First-principles data

When CH3CHO(ads) on CoSi2(111) with Si termination is calculated with rev-vdW-DF2, the shortest bond from adsorbate C to surface Si is 2.00 Å, the shortest bond from adsorbate O to surface Si is 1.76 Å, the shortest bond from adsorbate O to surface Co is 2.04 Å, the C-H bond length within the adsorbate is 1.10 Å, the C-C bond length within the adsorbate is 1.51 Å and the C-O bond length within the adsorbate is 1.48 Å.
When a CHCHCHC surface species on NiSi(010) with Ni and Si in the outermost layer (axis lengths b < a < c) is calculated with rev-vdW-DF2 (remark: the surface itself rearranges), the shortest bond from adsorbate C to surface Si is 1.85 Å, the shortest bond from adsorbate C to surface Ni is 2.02 Å, the longest C-C bond length within the adsorbate is 1.45 Å and the longest C-H bond length within the adsorbate is 1.10 Å.
We ran rev-vdW-DF2 on CH3CH(CH3)NCHCNC(CH3)CH3(ads) on NiSi2(111) with Si termination and found that its shortest bond from adsorbate C to surface Si is 1.97 Å, its shortest bond from adsorbate N to surface Si is 1.83 Å, its shortest bond from adsorbate C to surface Ni is 2.08 Å, its longest C-C bond length within the adsorbate is 1.53 Å and its longest C-N bond length within the adsorbate is 1.49 Å.
We ran rev-vdW-DF2 on adsorbed CH3C(CH)OH on the Si-terminated (011) surface of MnP-type RhSi (axis convention b < a < c) and found that its shortest bond from adsorbate C to surface Si is 1.84 Å, its longest C-H bond length within the adsorbate is 1.10 Å, its longest C-C bond length within the adsorbate is 1.50 Å, its C-O bond length within the adsorbate is 1.35 Å and its O-H bond length within the adsorbate is 1.00 Å.
We ran rev-vdW-DF2 on adsorbed cyclo[CH2CH2CH2CHCHCH] on the Si-terminated tetragonal MoSi2(112) surface and found that its shortest bond from adsorbate C to surface Si is 1.96 Å and its longest C-C bond length within the adsorbate is 1.56 Å.
When CH3CH2CH adsorbed on the Co/Si termination of CoSi(100) is calculated with rev-vdW-DF2, the shortest bond from adsorbate C to surface Si is 1.86 Å, the shortest bond from adsorbate C to surface Co is 2.02 Å, the shortest bond from adsorbate H to surface Co is 1.70 Å, the longest C-H bond length within the adsorbate is 1.21 Å and the longest C-C bond length within the adsorbate is 1.53 Å.
When CHCCHCHC(ads) on NbSi2(10-12) with Si termination is calculated with rev-vdW-DF2, the shortest bond from adsorbate C to surface Si is 1.86 Å, the shortest bond from adsorbate C to surface Nb is 2.22 Å, the longest C-C bond length within the adsorbate is 1.51 Å and the C-H bond length within the adsorbate is 1.10 Å.
When CH2CHC adsorbed on Si-terminated C54-TiSi2(111) is calculated with rev-vdW-DF2, the shortest bond from adsorbate C to surface Si is 1.85 Å, the shortest bond from adsorbate C to surface Ti is 2.25 Å, the longest C-C bond length within the adsorbate is 1.48 Å and the longest C-H bond length within the adsorbate is 1.10 Å.